Formula & Space group & System & Functional & Remark & Result \\
\hline
triclinic NbZr₃Hf & P1̄, No. 2 & (010)-oriented surface, 21.0 Å film & optB88-vdW & - & work function Φ 4.05 eV \\
rhombohedral ZnTaTiC & R3m, No. 160 & - & GAM & doubtful: it includes the strain energy of another functional's geometry & formation energy -0.17 eV/atom \\
Ca2AgIn & Pmma & (100) surface, 10.5 Å film & HSE06 & - & work function Φ 3.12 eV \\
AuCu5Zn2 & Pbam & neutral Zn vacancy, 32-atom cell & r2SCAN+SOC & - & density of states within about 0.4 eV of the Fermi energy 0.286 states/eV per atom \\
orthorhombic RuNbTa & Fmm2, No. 42 & - & vdW-DF3-opt2 & doubtful: the average over energy may be far from the value at the Fermi level itself, and can even change the other way & density of states within about 0.4 eV of the Fermi energy 0.867 states/eV per atom \\
monoclinic FeGa₃Cu₄S₈ & C2, No. 5 & - & MACE-MPA-0 (machine-learned potential) & - & modulus of rigidity (Hill average) 29.48 GPa; VRH-averaged elastic modulus E 77.94 GPa; largest normal-mode wavenumber at the simulation cell's Brillouin-zone center 327.9 cm⁻¹; VRH Poisson's ratio 0.322; polycrystalline P-wave velocity 5.149 km s⁻¹; polycrystalline transverse sound velocity 2.639 km s⁻¹ \\
tetragonal AlGaAu₂Ca & P4/nmm, No. 129 & (100)-oriented surface, 6.5 Å film & r2SCAN & - & mean nearest-neighbor separation 2.666 Å; extent of the slab's atomic coordinates along the surface normal 5.009 Å; min. internuclear distance 2.515 Å \\
monoclinic Pt₄Sr₃BaTe₄ & C2/m, No. 12 & - & r2SCAN & - & ρ_calc 8.591 g cm⁻³; mean nearest-neighbor separation 2.916 Å; a-axis length 19.41 Å; unit cell dimension b 4.624 Å; c 7.993 Å; β (conventional cell) 114.3 deg \\
tetragonal Ga₂IrFe₂RuTi₂ & P4̄m2, No. 115 & - & PBEsol & - & density of states within about 0.4 eV of the Fermi energy 0.772 states/eV per atom; spin polarization P close to the Fermi level -25.09 %; maximum site-projected spin moment 0.385 μB \\
orthorhombic ZrFe₂SrO₆ & Pmn2₁, No. 31 & - & CHGNet 0.3.0 (machine-learned potential) & not the ground state; without LO-TO splitting & maximum zone-center phonon frequency (no LO-TO splitting) 591 cm⁻¹ \\
Ga6NP3As2 & Pm & neutral As vacancy (site 1 of 2), 24-atom cell & PBEsol+D3(BJ) & - & calculated ε(lowest unoccupied) − ε(highest occupied) 0.000 eV \\
orthorhombic ZnPd₃La₂Ge₄ & C222, No. 21 & In_Ge (site 2 of 3), 1 in 12 & HSE06 & doubtful: it includes the strain energy of another functional's geometry & energy of substitution 0.31 eV \\